Computed values

According to r2SCAN+rVV10, W in place of Sc at the Al₃Sc(111)/2L graphene coincidence interface (energetically most stable site, solute density 1 per 0.87 nm², commensurate at 3:16 surface cells, rotated through 30°, graphene lattice strained by 1.8% and 1.8%) (remark: an idealized interface, with no sites tried inside the graphene) has a minimum W-Al distance from the solute of 2.61 angstrom, a Bader charge on the W solute atom of -2.61 e and a Voronoi volume of the W solute of 18.8 Å^3.